Q: What does PBE0-D3(BJ)//ωB97X-D3(BJ) give for electron-impact ion-pair formation from gas-phase CF2ClI giving CF2I⁺ and Cl⁻ (remark: not checked against measurements)?
A: The thermodynamic energy threshold E_thr at 0 K is 7.92 eV.